First-principles data

Compound & Symmetry & System & Functional & Result \\
\hline
β-nickel monoaluminide & - & +3% [110]/[001] shear strain & AM05 & density of states N(E) averaged over approximately E$_F$ ± 0.2 eV 0.409 states/eV per atom; average band velocity magnitude at E$_F$ 7.362 10⁵ m/s; strain energy per atom 4.284 meV per atom; shearing stress (τ) 3.893 GPa \\
monoclinic F2 H4 N2 Sn1 & C2/m & +2.25% [001]/[010] shear strain & r²SCAN+D3(BJ) & m$_e$* 0.41 mₑ \\
cubic scandium nitride & Fm-3m & cell parameters taken from InN & GGA-PBEsol & Hill-averaged shear modulus G$_H$ 115.5 GPa; E$_{Hill}$ 265.6 GPa; single-crystal elastic constant C11 228.7 GPa; single-crystal elastic constant C12 75.15 GPa; single-crystal elastic constant C44 151.8 GPa; ν (Hill average) 0.150 \\
trigonal As2 Ga3 Sb1 & P3m1 & - & GGA-PBEsol & bulk elastic modulus 62 GPa \\